First-principles data

With r²SCAN, we obtain for MgHg2Be2Te5 (space group R3m) (at 3 GPa) an average volume per atom of 28 Å³/atom.